{"formula": "a-InGaZnO4 obtained at a quenching rate of 270 K ps⁻¹", "case": "O atom (bonded to 1 In and 2 Ga; 3.45 Å from the defect) at an O vacancy (charge 0; the missing O was bonded to 1 In, 1 Ga and 2 Zn; nearest metals Ga at 1.7 Å, In at 1.8 Å, Zn at 2.5 Å, Zn at 2.6 Å and Ga at 3.4 Å)", "xc": "HSE06 on r2SCAN geometries", "remark": "such values missed their lab check; a learned potential made the glass", "quadrupole coupling C_Q of ¹⁷O [MHz]": 5.17}